Computed values

Compound	Symmetry	Theory	Remark	Binding energy E_b of the lowest-energy direct exciton [eV]	Spectral position of the lowest-energy bright exciton [eV]	589 nm refractive index with excitonic contributions included
rhombohedral PbBaF6	#148	HSE06+BSE	-	2.388	3.424	1.712
trigonal BaSb2O6	#162	HSE06+BSE	-	0.803	4.280	1.888
rhombohedral NbLaCa2O6	#146	HSE06+BSE	doubtful	1.127	4.611	2.140
PbB2O3F2	P31m	HSE06+BSE	-	0.960	6.039	1.885